Calculated properties

| Crystal | Space group | Functional | Relaxed volume (MLIP only) [Å³ per atom] | ΔE_f (MLIP-only relaxation) [eV per atom] | Distance to the convex hull for the structure optimised solely with a machine-learnt potential [meV/atom] |
|---|---|---|---|---|---|
| FeMnSiO5 | C2/c | a learned potential, which relaxed it where DFT didn't | 11.03 | -2.315 | 69 |
| NbBaNa2O4F | I4/mcm | the learned potential PET-MAD, at its own relaxed structure and not DFT's | 15.59 | -2.840 | 85 |
| CoSiP | Pmn21 | the learned potential PET-OMATPES, at its own relaxed structure and not DFT's | 12.88 | -0.326 | 141 |
| RbP2ON3 | P21 | a learned potential, which relaxed it where DFT didn't | 14.40 | -1.089 | 8 |
| ReBa2O4 | I4/mmm | a learned potential, which relaxed it where DFT didn't | 15.22 | -2.496 | 41 |
| GeRuO4 | I41md | a learned potential, which relaxed it where DFT didn't | 9.76 | -1.501 | 42 |
| Ti3Fe4Ge4 | Immm | a learned potential, which relaxed it where DFT didn't | 14.10 | -0.332 | 96 |
| CuPt2Zr | P63/mmc | a learned potential, which relaxed it where DFT didn't | 16.42 | -0.737 | 121 |
| CrKBr3 | Cc | a learned potential, which relaxed it where DFT didn't | 29.07 | -1.371 | 20 |
| MnClF2 | Imma | a learned potential, which relaxed it where DFT didn't | 15.41 | -2.115 | 133 |
| Cu3CaP2 | P-3m1 | a learned potential, which relaxed it where DFT didn't | 15.28 | -0.442 | 102 |
| Sb2S3 | Pnma | a learned potential, which relaxed it where DFT didn't | 27.16 | -0.214 | 100 |
| CuLi2F4 | P21/c | a learned potential, which relaxed it where DFT didn't | 10.97 | -2.581 | 49 |
| ZrCl2 | Pmmn | a learned potential, which relaxed it where DFT didn't | 22.24 | -1.821 | 107 |
| Mo5Ni2Se13 | P-6m2 | the learned potential PET-OMATPES, at its own relaxed structure and not DFT's | 20.92 | -0.608 | 41 |
| Al7Rh6Si2 | R-3 | a learned potential, which relaxed it where DFT didn't | 14.80 | -0.821 | 109 |